Computed values

amorphous InGaZnO4 of low density (4.75 g/cm³), O atom (bonded to 2 In and 1 Ga at 1.90 to 2.14 Å), defect-free, quenched sample 5 by LAK on r2SCAN geometries (remark: such values missed their lab check; a learned potential made the glass) => quadrupole coupling C_Q of ¹⁷O 2.85 MHz